DFT results

PBE predicts that Co<sub>3</sub>Ni<sub>2</sub>Si<sub>10</sub> (space group C2/m, no. 12) (ε_[001] = +2%, uniaxial) has a density of states within about 0.4 eV of the Fermi energy of 0.239 states/eV per atom, a strain-induced change in total energy of 4.060 meV/atom and a uniaxial stress (+ tensile, − compressive) of 4.555 GPa.
PBEsol predicts that Si<sub>8</sub>CGe<sub>7</sub> (space group Amm2, no. 38) (ε_[100] = +1%, uniaxial) has a density of states within about 0.4 eV of the Fermi energy of 0.084 states/eV per atom, a strain-induced change in total energy of 0.755 meV/atom and a uniaxial stress (+ tensile, − compressive) of 1.288 GPa.
PW91 gives YScTa<sub>2</sub>Ga<sub>4</sub>As<sub>4</sub> (space group C222, no. 21) (ε_[100] = -1%, uniaxial) a density of states within about 0.4 eV of the Fermi energy of 0.429 states/eV per atom.
r2SCAN predicts that HfV<sub>2</sub>H<sub>4</sub> (space group I4<sub>1</sub>/a, no. 88) (under biaxial strain of -1% in the (001) plane) has a density of states within about 0.4 eV of the Fermi energy of 0.429 states/eV per atom, a strain-induced change in total energy of 1.350 meV/atom and an avg. in-plane stress (+ = tension) of -2.479 GPa.
r²SCAN+rVV10 gives Li<sub>2</sub>Pd<sub>3</sub>TeO<sub>8</sub> (space group R-3m, no. 166) a density of states within about 0.4 eV of the Fermi energy of 0.403 states/eV per atom.
LDA predicts that Ni<sub>8</sub>Ge<sub>3</sub>Si (space group P-6m2, no. 187) has a density of states within about 0.4 eV of the Fermi energy of 0.547 states/eV per atom.
PBEsol gives HfCoPt<sub>6</sub> (space group P4/mmm, no. 123) a density of states within about 0.4 eV of the Fermi energy of 1.018 states/eV per atom and a largest local spin magnetic moment μ<sub>spin</sub> of 2.175 Bohr magnetons.
r2SCAN gives ZrMoIr<sub>2</sub>Si<sub>2</sub> (space group Pmc2<sub>1</sub>, no. 26) a density of states within about 0.4 eV of the Fermi energy of 0.432 states/eV per atom.
LDA predicts that AlVAs<sub>2</sub>I<sub>2</sub> (space group Amm2, no. 38) (ε_[100] = +1.5%, uniaxial) has a density of states within about 0.4 eV of the Fermi energy of 0.618 states/eV per atom and a largest local spin magnetic moment μ<sub>spin</sub> of 2.372 Bohr magnetons.
LDA gives TiCrAlC (space group P3m1, no. 156) (ordered, space group P3m1, 33% unlike pairs) a density of states within about 0.4 eV of the Fermi energy of 0.615 states/eV per atom.
LDA predicts that HfZrTa<sub>3</sub>NbC<sub>6</sub> (space group Cm, no. 8) (ε_[001] = +2.25%, uniaxial) has a density of states within about 0.4 eV of the Fermi energy of 0.308 states/eV per atom.
LDA predicts that CdMnPI (space group Cm, no. 8) has a density of states within about 0.4 eV of the Fermi energy of 0.409 states/eV per atom and a largest local spin magnetic moment μ<sub>spin</sub> of 3.506 Bohr magnetons.
PBE gives Hf<sub>2</sub>Zr<sub>3</sub>MoN<sub>6</sub> (space group Cm, no. 8) (-2.25% equibiaxial strain in (100), other strain components zero) a density of states within about 0.4 eV of the Fermi energy of 0.349 states/eV per atom, a strain-induced change in total energy of 24.39 meV/atom and an avg. in-plane stress (+ = tension) of -15.53 GPa.
LDA gives Nb2Ti6Si7Ge (space group Pmmm) (+0.75% shear strain between [100] and [010]) a density of states within about 0.4 eV of the Fermi energy of 0.615 states/eV per atom.
SCAN predicts that Si<sub>3</sub>C<sub>2</sub>Ge (space group Pmm2, no. 25) has a density of states within about 0.4 eV of the Fermi energy of 0.127 states/eV per atom.
PBE gives Ni8As6BiSb (space group Fmm2) (+3% uniaxial strain along [001]) a density of states within about 0.4 eV of the Fermi energy of 0.622 states/eV per atom, a strain-induced change in total energy of 4.074 meV/atom and a uniaxial stress (+ tensile, − compressive) of 2.714 GPa.
PBEsol gives Mg2AsO5 (space group Pnnm) (-2% uniaxial strain along [010]) (remark: doubtful) a density of states within about 0.4 eV of the Fermi energy of 0.481 states/eV per atom.
LAK gives MnFe<sub>2</sub>PdNi<sub>8</sub> (space group P4mm, no. 99) a density of states within about 0.4 eV of the Fermi energy of 0.451 states/eV per atom, a spin polarisation of the electronic states near the Fermi level of -42.92 % and a largest local spin magnetic moment μ<sub>spin</sub> of 3.737 Bohr magnetons.
PBEsol gives Al<sub>4</sub>Nb<sub>3</sub>C<sub>6</sub> (space group R-3m, no. 166) a density of states within about 0.4 eV of the Fermi energy of 0.260 states/eV per atom.
PBE gives NbRu2IrO8 (space group Cmm2) a density of states within about 0.4 eV of the Fermi energy of 0.478 states/eV per atom.
r2SCAN predicts that BaCuF<sub>4</sub> (space group Cmc2<sub>1</sub>, no. 36) (ε_[100] = -1%, uniaxial) has a density of states within about 0.4 eV of the Fermi energy of 0.333 states/eV per atom.
r²SCAN+rVV10 predicts that WHf<sub>3</sub>S<sub>4</sub>Te<sub>4</sub> (space group P3m1, no. 156) (same cell size and shape as WMo<sub>3</sub>S<sub>4</sub>Te<sub>4</sub>) has a density of states within about 0.4 eV of the Fermi energy of 0.559 states/eV per atom.
revPBE predicts that TaNbW<sub>2</sub> (space group C2/m, no. 12) (ordered, space group C2/m, 44% unlike pairs) has a density of states within about 0.4 eV of the Fermi energy of 0.717 states/eV per atom.
PBE gives NiPt<sub>6</sub>Ga (space group P4/mmm, no. 123) a density of states within about 0.4 eV of the Fermi energy of 1.102 states/eV per atom.